First-principles data

At the HSE06-D3(BJ)//r2SCAN+rVV10 level, the ligand transfer F* + Ga(CH3)3 → CH3* + GaF(CH3)2, which hands CH3 to a top Si atom (originally bonded to 3 O and 1 F) on amorphous SiO<sub>2</sub> (4.1 F nm⁻²) (simulation cell with a 1.45 nm² cross-section parallel to the surface) (remark: r2SCAN+rVV10 missed its lab check on barriers; one patch of a glass that a learned potential made; the surface is metastable, as it has a lower form) shows a forward activation barrier starting from the adsorbed reactant of 1.44 eV, an E<sub>TS</sub> − E<sub>separated</sub> reactants of 0.79 eV, a barrier for the reverse step, starting from the adsorbed products of 1.31 eV and a max_(i<j) (E<sub>j</sub> − E<sub>i</sub>) along the reaction path, including desorption of 1.44 eV.